beta-TiFeH (Pmma) by r2SCAN => mass per unit volume 5.94 g/cc, energy relative to the most stable decomposition products 124 meV/atom, cohesive energy (E_coh) 4.15 eV per atom, density of states at the Fermi energy 0.39 per eV per atom
TaNF (P2₁/c) by r2SCAN => mass per unit volume 10.39 g/cc, energy relative to the most stable decomposition products 208 meV/atom, cohesive energy (E_coh) 6.51 eV per atom, density of states at the Fermi energy 0.34 per eV per atom